DFT results

* removal of the CF$_3$C(O)CC(CF$_3$)O ligand from adsorbed Ru(CF$_3$C(O)CC(CF$_3$)O) on Ru(0001) to form Ru* + CF$_3$C(O)CC(CF$_3$)O*: rev-vdW-DF2 (remark: this method missed its lab check; the saddle has no imaginary mode on a rigid slab) forward activation barrier from the adsorbed reactant 0.59 eV